Compound & System & Functional & Remark & (0/2-) thermodynamic transition level below the conduction band edge [eV] \\
\hline
interstitial O in amorphous Ga-Zn oxide (Ga:Zn = 1:5) & at a site where it rests at charge 0 as a peroxide ion, with O bonded to Zn at 1.99 Å, Zn at 2.02 Å, and O bonded to Zn at 2.05 Å, Zn at 2.12 Å & hybrid DFT (HSE06) & a learned potential made the glass; not checked against measurements, and a related check on crystals missed; the RPA puts such levels lower in energy; one site in one model & 1.23 \\